We ran hybrid DFT (HSE06) on an O vacancy holding one H in amorphous InGaZnO4 (cooled at 270 K/ps) (mean over sites) (remark: a learned potential made the glass; not checked against measurements; the RPA puts such levels lower in energy; leaves out sites that trap nothing, so probably too deep for the whole film; some of its traps are shallow in r2SCAN, and may ionise in a larger cell) and found that its transition level below conduction band (+1/-1) is -0.58 eV and its transition level below conduction band (+1/-1, after any downhill hop at each charge) is -0.72 eV.